Relaxed structures from a DFT study of the reaction CH3OH* → CH3* + OH* on Ru(10-15) precovered with 8.9 CO per nm²

They can include metastable forms and reference structures, such as a clean host or a free molecule. Learned potentials proposed many of the starting structures, and made any amorphous part.

A slab (C12O12Ru80), relaxed in rev-vdW-DF2 with the first 40 atoms held:
104
Lattice="12.5651 0 0 -1.1695 10.7792 0 0 0 25" pbc="T T F"
Ru 6.883 0.747 6
Ru 6.591 3.442 6
Ru 6.299 6.136 6
Ru 6.006 8.831 6
Ru 0.308 0.034 6.134
Ru 0.016 2.728 6.134
Ru -0.276 5.423 6.134
Ru -0.569 8.118 6.134
Ru 4.544 1.856 6.803
Ru 4.252 4.551 6.803
Ru 3.96 7.246 6.803
Ru 3.667 9.941 6.803
Ru 10.535 1.143 6.937
Ru 10.242 3.838 6.937
Ru 9.95 6.533 6.937
Ru 9.657 9.227 6.937
Ru 2.498 0.271 7.607
Ru 2.205 2.966 7.607
Ru 1.913 5.661 7.607
Ru 1.621 8.355 7.607
Ru 8.196 2.252 7.741
Ru 7.903 4.947 7.741
Ru 7.611 7.642 7.741
Ru 7.318 10.337 7.741
Ru 0.159 1.381 8.411
Ru -0.134 4.075 8.411
Ru -0.426 6.77 8.411
Ru -0.718 9.465 8.411
Ru 6.149 0.667 8.544
Ru 5.857 3.362 8.544
Ru 5.564 6.057 8.544
Ru 5.272 8.752 8.544
Ru 10.385 2.49 9.214
Ru 10.092 5.185 9.214
Ru 9.8 7.88 9.214
Ru 9.508 10.574 9.214
Ru 3.81 1.777 9.348
Ru 3.518 4.471 9.348
Ru 3.225 7.166 9.348
Ru 2.933 9.861 9.348
Ru 8.342 0.904 9.997
Ru 8.045 3.595 9.993
Ru 7.749 6.293 9.995
Ru 7.463 8.993 9.993
Ru 1.769 0.197 10.114
Ru 1.466 2.887 10.129
Ru 1.178 5.579 10.116
Ru 0.878 8.273 10.111
Ru 5.997 2.017 10.759
Ru 5.705 4.713 10.766
Ru 5.41 7.398 10.772
Ru 5.113 10.099 10.767
Ru 11.96 1.293 10.906
Ru 11.684 4.001 10.943
Ru 11.373 6.695 10.891
Ru 11.098 9.381 10.932
Ru 3.941 0.422 11.63
Ru 3.61 3.117 11.577
Ru 3.336 5.824 11.643
Ru 3.047 8.514 11.582
Ru 9.639 2.416 11.703
Ru 9.329 5.099 11.691
Ru 9.037 7.788 11.694
Ru 8.77 10.492 11.711
Ru 1.566 1.553 12.325
Ru 1.303 4.206 12.327
Ru 0.994 6.909 12.422
Ru 0.738 9.656 12.427
Ru 7.643 0.831 12.545
Ru 7.017 6.216 12.451
Ru 7.276 3.546 12.55
Ru 6.712 8.882 12.55
Ru 11.911 2.657 13.112
Ru 10.975 10.761 13.115
Ru 11.519 5.306 13.212
Ru 11.166 8.049 13.233
Ru 5.224 1.896 13.318
Ru 4.927 4.662 13.316
Ru 4.681 7.291 13.341
Ru 4.378 10.043 13.353
C 8.629 0.928 14.17
C 1.3 6.714 14.3
C 1.115 10.012 14.266
C 7.699 3.803 14.393
C 10.335 6.571 14.406
C 7.227 8.687 14.376
C 4.347 3.203 14.644
C 11.364 4.034 14.708
C 10.669 9.235 14.695
C 4.14 8.625 14.817
C 5.668 0.651 14.89
C 5.171 5.979 14.87
O 9.177 0.987 15.186
O 9.607 6.452 15.317
O 1.497 6.61 15.433
O 1.292 10.22 15.388
O 7.944 3.933 15.511
O 7.503 8.588 15.49
O 3.727 3.132 15.637
O 11.176 3.701 15.813
O 10.388 9.594 15.772
O 3.783 8.572 15.931
O 5.878 0.699 16.041
O 5.446 5.99 16.009
